DFT results

* orthorhombic PdSbAs in Pmn21, No. 31: HISS computed Eg 0.00 eV
* cubic Mg3ZnO4 in Pm-3m, No. 221, -1.5% uniaxial strain along [111]: r²SCANh computed Eg 4.04 eV